Simulation summary

Task: estimate the DFT-LDA result for tetragonal Sb2O2Se (I4/mmm, tetragonal).
Answer: elastic stiffness coefficient c11 186.1 GPa, elastic stiffness coefficient c12 99.01 GPa, elastic stiffness coefficient c13 52.40 GPa, elastic stiffness coefficient c33 139.9 GPa and elastic stiffness coefficient c44 -1.42 GPa

Q: What does MACE-MPA-0+D3(BJ) (machine-learned potential) give for rhombohedral CaZrO3 (calcium zirconate) (R-3c, rhombohedral)?
A: The elastic stiffness coefficient c11 is 265.4 GPa, the elastic stiffness coefficient c12 is 167.4 GPa, the elastic stiffness coefficient c13 is 95.35 GPa, the elastic stiffness coefficient c33 is 206.8 GPa and the elastic stiffness coefficient c44 is -139.9 GPa.

Task: estimate the PET-OMat-S+D3(BJ) (machine-learned potential) result for cubic AgSnSb (F-43m, cubic).
Answer: elastic stiffness coefficient c11 90.23 GPa, elastic stiffness coefficient c12 56.20 GPa and elastic stiffness coefficient c44 -3.28 GPa

Q: What does DFT-LDA give for Ta2RuRh (Fm-3m) (remark: doubtful: the cell is unstable against strain in DFT)?
A: The elastic stiffness coefficient c11 is 133.5 GPa, the elastic stiffness coefficient c12 is 342.1 GPa and the elastic stiffness coefficient c44 is 72.69 GPa.

Task: estimate the PET-OMat-S (machine-learned potential) result for tetragonal PtLiZn (I4mm, tetragonal) (remark: doubtful: the cell is unstable against strain in DFT).
Answer: elastic stiffness coefficient c11 22.00 GPa, elastic stiffness coefficient c12 136.8 GPa, elastic stiffness coefficient c13 84.94 GPa, elastic stiffness coefficient c33 139.2 GPa and elastic stiffness coefficient c44 56.46 GPa

Q: What does PET-OMat-S (machine-learned potential) give for Sn7SSe5Te (R3m)?
A: The elastic stiffness coefficient c11 is 66.29 GPa, the elastic stiffness coefficient c12 is 23.44 GPa, the elastic stiffness coefficient c13 is 25.68 GPa, the elastic stiffness coefficient c33 is 29.83 GPa and the elastic stiffness coefficient c44 is -11.90 GPa.

Q: What does HSE06 hybrid DFT give for cubic CsLi2Sb (Fm-3m, cubic) (remark: doubtful: the cell is unstable against strain in DFT)?
A: The elastic stiffness coefficient c11 is 60.14 GPa, the elastic stiffness coefficient c12 is 4.14 GPa and the elastic stiffness coefficient c44 is -16.46 GPa.

Q: What does PET-OMat-S (machine-learned potential) give for hexagonal MgGeN2 (magnesium germanium nitride) (P63/mmc, hexagonal) (remark: doubtful: the cell is unstable against strain in DFT)?
A: The elastic stiffness coefficient c11 is 59.57 GPa, the elastic stiffness coefficient c12 is 101.3 GPa, the elastic stiffness coefficient c13 is 52.36 GPa, the elastic stiffness coefficient c33 is 297.1 GPa and the elastic stiffness coefficient c44 is -269.1 GPa.